[rVV10] WHfS₂Te₂ (space group P3m1) (remark: without LO-TO splitting): top optical phonon = 306 cm-1
[optPBE-vdW] PdAl2 (space group P-62m) (remark: without LO-TO splitting): top optical phonon = 336 cm-1
[Stillinger-Weber (force field)] ordered Cd₀.₈Zn₀.₂S₀.₆Te₀.₄ (space group R3m) (remark: without LO-TO splitting): top optical phonon = 433 cm-1
[PET-OMat-S (machine-learned potential)] CaReF6 (space group R-3), +2% biaxial strain in the (11-20) plane, other dimensions held (remark: without LO-TO splitting): top optical phonon = 637 cm-1
[r²SCAN] ordered ScZn₂Al₀.₅Ga₁.₅ (space group C222) (remark: without LO-TO splitting): top optical phonon = 321 cm-1
[PET-OMAD-S (machine-learned potential)] VTa₂HfC₂ (space group Pm) (remark: without LO-TO splitting): top optical phonon = 675 cm-1
[PBEsol] GaAlP2 (space group P-4m2) (remark: without LO-TO splitting): top optical phonon = 434 cm-1
[rVV10] MnTiTe₄ (space group P3̄m1) (remark: without LO-TO splitting): top optical phonon = 258 cm-1